Compound; Case; Theory; Remark; Isotropic hyperfine parameter a for ⁴⁷Ti [MHz]; Dipolar hyperfine constant T for ⁴⁷Ti (A∥ = a_iso + 2T) [MHz]
anatase (TiO2); Cu_Ti, charge +2, spin 5/2, about Cs symmetry, nucleus: Ti with 6 O at 1.83 to 2.32 Å, 3.33 Å from the atom with the most spin; HSE; "hardly checked against measurements for such a metal; a lower, rearranged state exists"; 1.34; 0.06